First-principles data

At the scalar-relativistic Hartree-Fock level, a single gas-phase pair of neutral Hg and Tl atoms (lowest-lying state found, measured from the free-atom dissociation limit) (remark: not checked against measurements; lacks spin-orbit coupling, which matters here) shows a V(r = 2 Å) of 7.157 eV, a V(r = 2.2 Å) of 3.334 eV, a V(r = 2.4 Å) of 1.589 eV, a V(r = 2.6 Å) of 0.773 eV and a V(r = 2.8 Å) of 0.382 eV.

At the scalar-relativistic CCSD(T) level, an isolated pair of neutral Zn and Xe atoms (lowest electronic state found, spin-unrestricted) (remark: unlike r2SCAN's) shows a Nα − Nβ at R = 0.6 Å of 2 and a Nα − Nβ at R = 0.7 Å of 0.00.

At the HSE06-D3(BJ)//r2SCAN+rVV10 level, the reaction As4(g) → As4* (adsorption of a growth species) on clean GaAs(001)-(2×4)β2 (lateral cell area of 2.55 nm²) (remark: not checked against measurements) shows an energy change on adsorption ΔE of -1.42 eV.

According to r2SCAN + harmonic transition-state theory, a Si dangling bond (backed by three N) near the interface of SiO2 on Si3N4 (2.0 Å into the amorphous Si3N4 from interface 1, total charge 0, reaction: Si-H → bare Si + H on a nearby anion) (remark: one path at one site in one model; the products have a lower arrangement; only H's modes are counted; no tunnelling; not checked against measurements) has a reverse-rate isotope ratio, H over D, at T = 125 °C of 3.8 and a reverse-rate isotope ratio, H over D, at T = 400 °C of 2.4.

At the r2SCAN meta-GGA level, an O atom (bonded to 2 In, 1 Ga and 1 Zn; 2.34 Å from the defect) at an O vacancy (charge +2; the missing O was bonded to 3 In; nearest metals In at 2.3 Å, In at 2.5 Å, In at 2.7 Å, Ga at 3.2 Å and Ga at 3.6 Å) in low-density a-InGaZnO4 model with ρ = 4.75 g·cm⁻³ (remark: such values missed their lab check; a learned potential made the glass) shows an electric quadrupole coupling constant C_Q of the O-17 nucleus of 1.95 MHz and a quadrupolar asymmetry parameter ηQ of 0.14.

At the HSE06 on r2SCAN geometries level, an O atom (bonded to 1 In, 1 Ga and 2 Zn; 2.52 Å from the defect) at interstitial H (charge -1; as a hydroxyl; nearest metals Ga at 2.3 Å, Ga at 2.4 Å, Zn at 2.6 Å, Zn at 2.6 Å and Zn at 2.6 Å) in amorphous InGaZnO_x (In/Ga/Zn molar ratio 2/1/1) (remark: such values missed their lab check; a learned potential made the glass; it may ionize in a larger cell; metals trap two of the electrons, and in HSE06 such forms are almost never as stable as charge +1) shows an electric quadrupole coupling constant C_Q of the O-17 nucleus of 2.61 MHz.

According to ωB97X-D3(BJ), the homogeneous gas reaction MoOCl4 + CH3 → MoOCl3 + CH3Cl (abstraction route) has a charge on Mo in the first product from Hirshfeld population analysis of 0.76 e, a length of the newly formed C–Cl bond in the second product of 1.77 Å, a C–Cl Mayer bond order in the second product (new bond) of 0.97 and a Hirshfeld charge of the carbon atom in the second product of -0.08 e.

At the r2SCAN+rVV10//rev-vdW-DF2 level, the surface reaction Ti(NH2)Cl(ads) → Ti(HCl)(NH)(ads) on TiN(100) with N/Ti termination (remark: the same calculation in rev-vdW-DF2 missed its lab check) shows an intrinsic activation energy of the surface step, from the adsorbed reactant of 3.42 eV.

According to RPBE//r2SCAN+rVV10, the etch step *WCl4 + *Cl → WCl5(g) (the W is an adatom, and takes Cl from the terrace) on W(110) with 3.5 Cl per nm² on its terrace (1.13 nm² cell) (remark: not checked against measurements; the open-shell product is less sure) has an overall activation energy with desorption included, taken as the largest climb from any state to a later one of 4.07 eV.

According to a collision-limit estimate on r2SCAN-D4//PBE0-D3(BJ), the gas-phase reaction Ru(guan)2 → Ru(guan) + guan (guan: N,N'-diisopropyl-2-dimethylamidoguanidinato) (remark: not checked against measurements; a ground state's spin is unsure) has an upper-limit estimate of log10(k∞ / s⁻¹) at T = 200 °C of -25.5, an upper-limit estimate of log10(k∞ / s⁻¹) at T = 300 °C of -17.2 and an upper-limit estimate of log10(k∞ / s⁻¹) at T = 400 °C of -11.4.

According to r2SCAN on HSE06 geometries, an antimony substitutional on silicon in beta-Si3N4 [P6_3/m, hexagonal] (charge 0, spin 1/2, about Cs symmetry, nucleus: N with 2 Si at 1.70 to 1.71 Å and 1 Sb at 1.99 Å, 1.99 Å from the atom with the most spin) (remark: this charge is never the stable one) has a ¹⁴N nuclear quadrupole coupling constant of -2.61 MHz and a ∫(ρ↑ − ρ↓) dV over the atom's Voronoi cell of 0.071 electrons.

At the transition-state theory on ωB97M-V//r2SCAN+rVV10 level, tricarbonyl(1,3-cyclohexadiene)ruthenium adsorbed on a-SiO2 slab with 4.1 surface OH per nm² (A = 1.45 nm², P = 10 Pa) (remark: not checked against measurements; one patch of a glass that a learned potential made; the slab has a lower form) shows a log10 of the fractional coverage of physisorbed or chemisorbed intact molecules in equilibrium with the gas at 250 °C, not counting reactions of -6.7.

According to CCSD(T)//ωB97X-D3(BJ), gaseous COCl2 (name: carbonyl chloride) has a first vertical ionization energy of 11.90 eV and an adiabatic ionisation potential (AIP) of 11.52 eV.

According to r2SCAN meta-GGA, Ca and Ti co-doped wurtzite GaN (8.33% and 8.33% of cation sites, respectively) (σ = 0, single SQS configuration, Ga40Ca4Ti4N48) (remark: not checked against measurements) has a kt² of 3.3 %.

According to HSE06 on r2SCAN+rVV10 geometries, a free-standing HfO2 slab (parent phase: monoclinic P21/c, orientation: (001), cation layers: 6) (under +1.5% biaxial strain, clean surfaces) (remark: not checked against measurements) has a γ_surf (mean of both faces, relative to the equally strained crystal) of 1.65 J/m², an energy above the unstrained bulk P21/c phase of 486.9 meV per cation, an excess energy of the equally strained parent bulk over the zero-strain bulk monoclinic polymorph (P21/c) of 21.5 meV per cation and a size of the vacuum-level shift from one face to the other of 0.00 eV.

According to B3LYP-D4/C-PCM, the hydrolysis of the B–F bond in [B(OH)2F–F]⁻ by H2O in aqueous solution (3 further explicit waters, in pure water, dissociative path) (remark: this method missed its lab check) has a rise in G at 25 °C evaluated between the same two points as the ωB97M-V barrier of 48.3 kJ/mol.

At the PBEsol + Landauer transport level, Cu at the Σ5 (001) twist grain boundary in fcc Rh (substituting for Rh, 1.38 solute atoms per nm²) (remark: the same calculation in r2SCAN missed its lab check on pure metals' clean boundaries; may not be converged) shows a ΔRA relative to the clean boundary of 0.019 fΩ m², an area-specific resistance of 0.440 fΩ m², an electron reflection coefficient R (mean) of 51.0 % and a Landauer–Büttiker conductance per unit area of 1.159 ×10¹⁵ S/m².

According to RPBE on rescaled r2SCAN geometries, (0001) cleavage with Ti replacing Ru atoms at the fracture plane in Ru [P6_3/mmc, hexagonal] (titanium sheet concentration 3.95/nm², equivalent to 1 in every 4 primitive planar cells, neutral supercell, split at an interlayer distance of 2.13 Å) (remark: not checked against measurements) has a change in rigid work of separation per Ti atom relative to the pure crystal of -0.17 eV, a maximum traction under rigid separation (estimated at the r2SCAN peak-traction opening) of 33.1 GPa and an estimated change in peak cohesive stress (σ_max − σ_max,pure)/σ_max,pure at the r2SCAN peak-traction opening of -5.1 %.

At the r2SCAN+rVV10 level, W(CO)6 adsorbed on a full inhibitor layer of aniline (bound by aniline + OH* → C6H6N* + H2O; 4.5 per nm²), less one molecule per cell, on amorphous Al2O3 with 7.2 OH per nm² (1.11 nm² cell) (remark: not checked against measurements; one patch of a glass that a learned potential made; the slab has a lower form) shows a ΔE_ads for the molecularly adsorbed state (negative = stable) of -0.48 eV.

According to HSE06 + Boltzmann transport with a constant mean free path, yttrium iridium silicide (Y2Ir3Si5) [Ibam, orthorhombic] (crystal structure from r2SCAN, cell edges c, a, b in order of increasing length) (remark: not checked against measurements) has a transverse orbital magnetoresistance Δρ/ρ at Bλ = 100 T nm (averaged over three axes) of 4.3 %, a transverse orbital magnetoresistance Δρ/ρ at Bλ = 1000 T nm (averaged over three axes) of 89 %, a longitudinal orbital magnetoresistance Δρ/ρ at Bℓ = 100 T nm, averaged over three axes of 2.1 % and a longitudinal orbital magnetoresistance Δρ/ρ at Bℓ = 1000 T nm, averaged over three axes of 26 %.

At the r2SCAN with semicore states level, an O atom (bonded to 3 Ga at 1.84 to 1.91 Å) in amorphous Ga2O3 (quenched sample no. 3, free of defects) (remark: such values missed their lab check; a learned potential made the glass) shows an electric quadrupole coupling constant C_Q of the O-17 nucleus of 6.60 MHz.

At the r2SCAN meta-GGA level, one Cl atom captured by the Ru monovacancy in ruthenium silicide (RuSi) [Pm-3m, cubic] (Cl coordinated by 6 Si and 2 Ru) shows a smallest ħω of the three localized Cl modes in a rigid host lattice of 23 meV, a Cl LVM energy (middle of 3 modes, fixed host) of 29 meV and a ħω_max of the three Cl modes (fixed host) of 36 meV.

At the ωB97M-V/SMD//B3LYP-D4 level, the aqueous cleavage of the Si-O bond of Si(CH2NH2)(OH)2-OSiH3 (a cluster model of a low-k film or a silane's monolayer) by water (in neat water with 3 additional explicit waters, associative route) (remark: this method missed its lab check) shows a ΔE‡_elec(gas) contribution to ΔG‡ (25 °C) of 8.5 kJ/mol, a continuum solvation component of the Gibbs free energy barrier at 25 °C of 39.4 kJ/mol, a zero-point component ΔE_ZPE of the Gibbs activation energy at 25 °C of -2.3 kJ/mol, a thermal enthalpy term ΔH‡_therm of the Gibbs energy of activation at 25 °C of -3.3 kJ/mol and a −TΔ‡S (25 °C) of 8.9 kJ/mol.

At the rev-vdW-DF2 level, Br* on N-precovered, Al/Sc-terminated Al3Sc(111) (12.1 N/nm²) (lateral cell area: 1.16 nm²) (remark: this method missed its lab check on clean surfaces; the surface itself rearranges; the layer rearranges into a lower form than its reference; an adsorbed state may be short-lived; the layer has a lower arrangement that the search missed; may include a further rebuilding of the surface) shows a chemisorption or physisorption energy (negative if bound) of -4.19 eV and a ΔΔE_ads vs. clean surface (positive = weaker binding) of -0.64 eV.